amorphous In-Ga-Zn oxide (In:Ga:Zn = 4:2:3), O atom (bonded to 1 In, 1 Ga and 1 Zn at 1.83 to 2.18 Å), defect-free, quenched sample 6 / DFT (r2SCAN) (remark: such values missed their lab check; a learned potential made the glass) / quadrupole coupling C_Q of ¹⁷O 5.49 MHz / field-gradient asymmetry η 0.66
O-site F in amorphous In-Zn mixed oxide ([In]:[Zn] = 2:1), at an O site originally bonded to In at 2.10 Å, In at 2.18 Å, In at 2.26 Å, In at 2.26 Å / hybrid DFT (HSE06) (remark: a learned potential made the glass; not checked against measurements; one site in one model) / reaction energy of filling the O vacancy (negative if favourable) (from ½F2, charge 0 when empty and +1 when filled, Fermi level at the conduction band minimum) -4.86 eV / reaction energy of filling the O vacancy (negative if favourable) (from ½F2, charge +2 when empty and +1 when filled, Fermi level at the conduction band minimum) -4.08 eV
zinc blende AlN with Be on 8.33% of the cation sites and O on 8.33% of the anion sites, stress-free, one quasi-random Al44Be4N44O4 cell / r2SCAN+rVV10 / effective coordination number of O 3.1 / mean bond length of O 1.830 Å
rutile-type TiO2 with 2 substitutional Ga on the Ti sublattice and 1 vacancy on the O sublattice per 8-formula-unit cell, lowest arrangement found, stress-free, space group P1 / DFT-PBEsol (remark: not checked against measurements) / lowest zone-center optical phonon (23-atom cell, no LO-TO splitting) 62 cm-1 / highest zone-center optical phonon (23-atom cell, no LO-TO splitting) 834 cm-1
tetragonal LuCuAs2 in P4/nmm, r2SCAN structure / r2SCAN + Boltzmann transport with a constant mean free path (remark: not checked against measurements) / transverse orbital magnetoresistance Δρ/ρ (averaged over three axes, with field times mean free path at 100 T nm) 1.6 % / transverse orbital magnetoresistance Δρ/ρ (averaged over three axes, with field times mean free path at 1000 T nm) 60 % / longitudinal orbital magnetoresistance Δρ/ρ (averaged over three axes, with field times mean free path at 100 T nm) 0.71 % / longitudinal orbital magnetoresistance Δρ/ρ (averaged over three axes, with field times mean free path at 1000 T nm) 11 %
Ca adatom on free-standing single-layer 1H-MoS2 with a 21.8° tilt boundary of 5- and 7-fold rings containing S-S bonds / HSE06+rVV10 on r2SCAN+rVV10 geometries (remark: the same calculation in r2SCAN+rVV10 missed its lab check) / binding energy (at its deepest site, against the free atom, positive if bound) 4.20 eV / energy relative to the free atom (at the transition state for passing through) -1.50 eV / energy relative to an adatom on the pristine sheet (at its deepest site) -2.65 eV / energy relative to an adatom on the pristine sheet (at the transition state for passing through) 0.05 eV
orthorhombic HfSi in Pnma, 0.2 at.% excess Hf / RPBE + transition-state theory with r2SCAN vibrations (remark: the same calculation in r2SCAN missed its lab check on diffusion in compounds; a lower path may exist) / Arrhenius activation energy at 300 °C of the net-transport (not tracer) diffusivity of Si (along b) 0.88 eV / log10 of the net-transport (not tracer) diffusivity of Si in cm²/s at 100 °C (along b) -16.4 / log10 of the net-transport (not tracer) diffusivity of Si in cm²/s at 300 °C (along b) -12.1 / log10 of the net-transport (not tracer) diffusivity of Si in cm²/s at 400 °C (along b) -10.9
interstitial F in amorphous Ga-Zn oxide (Ga:Zn = 1:1), at a site where it rests at charge -1 as a fluoride ion, with F bonded to Zn at 2.03 Å, Zn at 2.05 Å, Fermi level at the conduction band minimum, against ½F2 / DFT (r2SCAN) (remark: a learned potential made the glass; not checked against measurements; one site in one model) / formation energy (charge -1) -3.52 eV
gaseous [InF3]2, name: indium trifluoride dimer / ωB97M-V//ωB97X-D3(BJ) / In 5s share of the extra electron's orbital in the rearranged anion 52 % / F 2p share of the extra electron's orbital in the rearranged anion 23 % / In 5p share of the extra electron's orbital in the rearranged anion 18 % / share of the extra electron's orbital in the rearranged anion that lies outside the free atoms' occupied shells 5 % / root-mean-square radius of the extra electron's orbital in the rearranged anion 1.8 Å
Ir(211) with adsorbed CH3C(CH2)OH / detailed balance with unit sticking on optB88-vdW//rev-vdW-DF2 (remark: the same calculation in rev-vdW-DF2 missed its lab check on binding energies) / log10 of the desorption rate constant in s⁻¹ (200 °C) -3.5 / log10 of the desorption rate constant in s⁻¹ (300 °C) 0.2 / log10 of the desorption rate constant in s⁻¹ (400 °C) 2.8
reaction Ti(C2H5)CpCl2* → TiCpCl2* + C2H5* on Al-terminated γ-TiAl(110) / RPBE//rev-vdW-DF2 (remark: this method puts whole depositions too far uphill; may include the slab's own magnetism) / reaction energy (each species adsorbed separately) -1.00 eV
one extra Rh atom in 7% F fluorosilicate glass (SiOF), charge +1, Fermi level at mid-gap, mean over cells' lowest sites / r2SCAN+rVV10 on r2SCAN geometries (remark: not checked against measurements; the glass is a bond-switching model) / solution energy (against bulk Rh) 3.70 eV / solution energy (against a free Rh atom) -2.09 eV
elementary step Al(N(CH3)2)(CH3)* ⟶ Al(CH3)* + N(CH3)2* on Al/Sc-terminated Al3Sc(111) / RPBE//rev-vdW-DF2 (remark: this method puts whole depositions too far uphill) / reaction energy (each species adsorbed separately) 0.34 eV
an isolated pair of neutral Mn and Cu atoms, lowest electronic state found, relative to the separate atoms / scalar-relativistic CCSD(T) (remark: not checked against measurements; less sure, as one determinant describes the pair poorly) / interaction energy (0.3 Å apart) 5044.9 eV / interaction energy (0.5 Å apart) 1169.8 eV / interaction energy (1 Å apart) 77.43 eV / interaction energy (1.1 Å apart) 49.05 eV
calcium- and tantalum-codoped wurtzite AlN, with 4.17% and 2.08% of cation sites occupied, respectively, stress-free, one quasi-random Al45Ca2TaN48 cell / hybrid DFT (HSE06) (remark: the same calculation in r2SCAN+rVV10 missed its lab check) / optical permittivity perpendicular to c 4.26 / optical permittivity along c 4.46
gas-phase reaction [BH2Et]2 → 2 BH2Et / r2SCAN-D4//PBE0-D3(BJ) (remark: not checked against measurements) / dissociation enthalpy at 298 K 146.6 kJ/mol
pair of neutral Li and Mg atoms in vacuum, lowest electronic state found / scalar-relativistic r2SCAN / highest occupied orbital energy (0.25 Å apart) -5.71 eV / highest occupied orbital energy (0.3 Å apart) -5.67 eV / highest occupied orbital energy (0.35 Å apart) -5.50 eV / highest occupied orbital energy (0.4 Å apart) -4.49 eV / highest occupied orbital energy (0.45 Å apart) -3.87 eV / highest occupied orbital energy (0.5 Å apart) -3.64 eV
aqueous conversion of [RuF3(OH)2(H2O)]⁻ (octahedral, triplet) to [RuF3(OH)2(H2O)]⁻ (octahedral, singlet) / PBE0-D3(BJ)/SMD//B3LYP-D4 with no outer waters (remark: not checked against measurements) / standard Gibbs energy change at 25 °C 66.0 kJ/mol
180° DW on (21-30) in wurtzite-type SiC, an IDB* with a kink every 2½ cells, whose step moves those kinks, at +4% biaxial strain across the polar axis / HSE06 on r2SCAN+rVV10 geometries (remark: not checked against measurements; small changes of the gap are unreliable) / theoretical band gap (of a single domain, on the supercell's k-mesh) 3.30 eV / theoretical band gap (with the walls, on the supercell's k-mesh) 3.20 eV / valence band edge relative to a single domain's 0.09 eV / conduction band edge relative to a single domain's -0.01 eV
Mo6 cluster adsorbed on the clean (-111) surface of monoclinic HfO2, lowest flat-lying form / r2SCAN+rVV10 / shortest Mo-Mo distance within the cluster 2.12 Å / shortest distance to a surface O atom 2.06 Å / net Bader charge on the cluster 0.82 e / net Hirshfeld spin moment on the cluster 0.2 μB / adhesion energy against the free cluster frozen in this shape (positive if bound) 7.94 eV
amorphous In-Ga-Zn oxide (In:Ga:Zn = 5:1:6), O atom (bonded to 1 In and 3 Zn; 3.97 Å from the defect) at an O vacancy holding two H (charge +2; as one H on metal and a hydroxyl; the missing O was bonded to 2 In and 1 Ga; nearest metals Ga at 1.7 Å, In at 2.1 Å, Zn at 3.2 Å, In at 3.3 Å and Zn at 3.4 Å) / LAK on r2SCAN geometries (remark: such values missed their lab check; a learned potential made the glass) / quadrupole coupling C_Q of ¹⁷O -1.60 MHz
bare Ru(0001) versus methylated amorphous SiO2 (a model of SiOCH), with 2.8 Si-CH3 and 1.4 OH per nm², initial uptake of (1-ethyl-1,4-cyclohexadiene)(ethylbenzene)ruthenium after the inhibitor trimethoxy(propyl)silane (100 Pa; a full layer wherever it stays), precursor at 10 Pa / transition-state theory on optB88-vdW//r2SCAN+rVV10 (no better than guessing on published processes) (remark: r2SCAN+rVV10 missed its lab check on sticking probabilities; first steps on ideal surfaces, not a film's selectivity; one patch of a glass that a learned potential made; the limits are for a further step that takes 1 s or no time; the slab may have a lower form; this approach missed its lab check on selectivity; uptake on Ru(0001) is rough; uptake on SiOCH may be too low) / lower limit of log10 of the uptake rate on Ru(0001) over that on SiOCH (150 °C) -18.2 / lower limit of log10 of the uptake rate on Ru(0001) over that on SiOCH (250 °C) -14.2 / lower limit of log10 of the uptake rate on Ru(0001) over that on SiOCH (350 °C) -11.5 / upper limit of log10 of the uptake rate on Ru(0001) over that on SiOCH (150 °C) -16.2 / upper limit of log10 of the uptake rate on Ru(0001) over that on SiOCH (250 °C) -10.0 / upper limit of log10 of the uptake rate on Ru(0001) over that on SiOCH (350 °C) -6.7
gaseous B(CF3)2⁻, triplet, anion of: bis(trifluoromethyl)boron / ωB97X-D3(BJ) (remark: a ground state's spin is unsure) / zero-point energy 0.802 eV
the gas-phase reaction PH2(NEtMe) → PH2(NHMe) + C2H4 / ωB97M(2)//PBE0-D3(BJ) (remark: not checked against measurements) / activation enthalpy at 298 K (one step) 287.6 kJ/mol